| formula | space group | case | functional | calculated band gap [eV] | expt. |
|---|---|---|---|---|---|
| ilmenite-type MgTiO3 | - | - | HSEsol | 5.19 | band gap = 3.7 eV (298 K) |
| Si2P2O | Cmc21, orthorhombic | - | PBE0@PBE | 2.68 | - |
| ordered Ga0.5Al0.5N | P4/mmm, tetragonal | +2.4% biaxial strain in the (001) plane | HSE06@PBE | 2.21 | - |
| TiPt2Al | P4mm | - | DFT (LDA) | 0.00 | - |